Computed values

At the r2SCAN level, an O atom (bonded to 2 In and 2 Zn; 2.92 Å from the defect) at interstitial H (charge +1; as a hydroxyl; nearest metals Zn at 2.5 Å, Zn at 2.6 Å, Zn at 2.6 Å, In at 2.6 Å and In at 2.8 Å) in amorphous In-Zn mixed oxide with a molar In-to-Zn ratio of 1:1 (remark: such values missed their lab check; a learned potential made the glass) shows a ¹⁷O quadrupole coupling constant (C_Q) of -2.02 MHz and an asymmetry ηQ of the quadrupole coupling tensor of 0.18. According to HSE06 on r2SCAN geometries, an O atom (bonded to 1 Ga and 3 Zn; 3.80 Å from the defect) at an O vacancy (charge +2; the missing O was bonded to 1 Ga and 2 Zn; nearest metals Zn at 2.3 Å, Zn at 2.4 Å, Ga at 2.5 Å, Zn at 2.9 Å and Ga at 3.0 Å) in amorphous InGaZnO_x (In/Ga/Zn molar ratio 1/3/6) (remark: such values missed their lab check; a learned potential made the glass) has a ¹⁷O quadrupole coupling constant (C_Q) of -2.65 MHz. At the HSE06 on r2SCAN geometries level, an O atom (bonded to 1 In, 1 Ga and 1 Zn; 3.42 Å from the defect) at interstitial H (charge -1; as H on metal; nearest metals Zn at 1.8 Å, In at 1.9 Å, Ga at 2.6 Å, Ga at 3.0 Å and In at 3.0 Å) in amorphous InGaZnO_x (In/Ga/Zn molar ratio 3/2/1) (remark: such values missed their lab check; a learned potential made the glass; usually not the lowest form at this charge) shows a ¹⁷O quadrupole coupling constant (C_Q) of 5.52 MHz. According to HSE06 on r2SCAN geometries, an O atom (bonded to 1 In, 1 Ga and 1 Zn; 1.69 Å from the defect) at interstitial H (charge +1; as a hydroxyl; nearest metals Ga at 2.2 Å, Zn at 2.4 Å, Ga at 2.7 Å, In at 2.8 Å and In at 2.9 Å) in amorphous InGaZnO_x (In/Ga/Zn molar ratio 1/4/1) (remark: such values missed their lab check; a learned potential made the glass) has a ¹⁷O quadrupole coupling constant (C_Q) of -4.17 MHz. At the HSE06 on r2SCAN geometries level, an O atom (bonded to 3 In and 1 Ga; 2.73 Å from the defect) at two interstitial H from a split H2 (charge 0; as one H on metal and a hydroxyl; the metals nearest to either H are In at 1.9 Å, In at 2.4 Å, Ga at 2.4 Å, In at 2.5 Å and In at 2.9 Å) in amorphous In-Ga mixed oxide with a molar In-to-Ga ratio of 3:1 (remark: such values missed their lab check; a learned potential made the glass) shows a ¹⁷O quadrupole coupling constant (C_Q) of -2.45 MHz. According to HSE06 on r2SCAN geometries, an O atom (bonded to 4 In; 3.06 Å from the defect) at interstitial H (charge -1; as a hydroxyl; nearest metals In at 2.5 Å, In at 2.6 Å, In at 2.8 Å, In at 2.9 Å and In at 3.3 Å) in amorphous In-Zn mixed oxide with a molar In-to-Zn ratio of 1:2 (remark: such values missed their lab check; a learned potential made the glass; metals trap two of the electrons, and in HSE06 such forms are almost never as stable as charge +1; includes a lasting rearrangement of the glass) has a ¹⁷O quadrupole coupling constant (C_Q) of -2.67 MHz. According to r2SCAN, an O atom (bonded to 2 Ga and 1 Zn at 1.83 to 1.94 Å) in amorphous Ga-Zn mixed oxide with a molar Ga-to-Zn ratio of 5:1 (defect-free, melt-quenched sample 7) (remark: such values missed their lab check; a learned potential made the glass) has a ¹⁷O quadrupole coupling constant (C_Q) of 6.51 MHz and an asymmetry ηQ of the quadrupole coupling tensor of 0.30. According to HSE06 on r2SCAN geometries, an O atom (bonded to 2 In and 2 Zn at 1.99 to 2.23 Å) in amorphous In-Ga-Zn oxide (In:Ga:Zn = 2:1:3) (defect-free, quenched sample 5) (remark: such values missed their lab check; a learned potential made the glass) has a ¹⁷O quadrupole coupling constant (C_Q) of 2.62 MHz.